amorphous SiO2 with 4.1 OH per nm², etch step (*O)SiF3 + HF(g) + H2O(g) → *OH + H2O(g) + SiF4(g) (HF breaking the last Si-O back bond, with H2O as the proton's relay; once the site has reacted with 2 HF), at a site where one Si atom starts bonded to F at 1.57, F at 1.57, F at 1.57, O at 1.59 Å, 1.45 nm² cell | HSE06-D3(BJ)//r²SCAN+rVV10 (remark: r2SCAN+rVV10 missed its lab check on barriers; one patch of a glass that a learned potential made; one site of one small amorphous model; the surface is metastable, as it has a lower form) | activation energy Ea, referenced to the adsorbed state 0.61 eV | ETS relative to the separated reactants -0.84 eV | ETS − E_intermediate for the reverse step 0.14 eV | overall energy barrier, desorption included (largest energy rise from any state to any later state) 1.43 eV
amorphous Si₃N₄, surface groups: 4.3 NH₂/nm² + 4.3 NH/nm², reaction NH2* + BuNH2 → C4H10N* + NH3 (BuNH2 = butylamine), A = 1.16 nm² per cell | HSE06-D3(BJ)//r²SCAN+rVV10 (remark: r2SCAN+rVV10 missed its lab check on barriers; a higher saddle may lie on the way; its edge-sharing tetrahedra may be unusually reactive; one patch of a glass that a learned potential made; the slab has a lower form) | activation energy Ea referenced to the adsorbed state 1.80 eV | apparent activation energy relative to the separated reactants 0.88 eV
Cl-covered Si(001)-2×1 with rebonded SB steps, reaction SiH4(g) + Cl* → H* + SiH3Cl(g) (exchange with a surface group; the two bonds swap partners) at a surface Si atom that is rebonded to a step, 4.73 nm² cell | ωB97M-V//r²SCAN+rVV10 with a CCSD(T) cluster correction (remark: not checked against measurements) | Ea (relative to the adsorbed state) 1.83 eV | TS energy vs. separated reactants 1.51 eV | backward barrier from the adsorbed products 1.74 eV | overall activation energy, largest rise from any state to a later one, with desorption included 1.83 eV